Q: What does PBEsol give for Ga_Hg in HgLa in P4/mmm, tetragonal (1-in-16 doping, with +3% equibiaxial strain parallel to (001))?
A: The ΔE_sub is 0.02 eV.

Q: What does PET-OMAD-S (machine-learned potential) give for Se₅Te₃ in Pm-3m, cubic?
A: The V/N is 25.0 Å^3/atom.

Q: What does rev-vdW-DF2 give for the (010) facet of GeSnTe₂ in Cm, monoclinic (d_slab = 4.3 Å)?
A: The VBM depth below vacuum is 4.44 eV.

Task: estimate the SevenNet-0 (machine-learned potential) result for the (0001) surface of hexagonal La2O3 in P-3m1 (18.6 Å film).
Answer: surface energy γ 0.67 J/m^2

Task: estimate the PBE result for the (010) facet of GePt₂Si in Pmc2₁, orthorhombic (d_slab = 18.2 Å).
Answer: ⟨dNN⟩ 2.429 Å, film thickness measured between the outermost atomic centers 16.80 Å and minimum distance between any two atoms 2.342 Å

Q: What does LDA give for Ga₃InSe₄ in Pm, monoclinic (remark: doubtful: it includes the strain energy of another functional's geometry)?
A: The ΔHf is -0.51 eV/atom.

Task: estimate the PBEsol result for the (110) facet of B2 RuTi (d_slab = 8.7 Å) (remark: doubtful: it includes the strain energy of another functional's geometry).
Answer: surface energy γ 2.85 J/m^2

Q: What does PBEsol give for the (010) surface of FeB-type YNi in Pnma (8.1 Å film)?
A: The ⟨dNN⟩ is 2.541 Å, the film thickness measured between the outermost atomic centers is 5.985 Å and the minimum distance between any two atoms is 2.342 Å.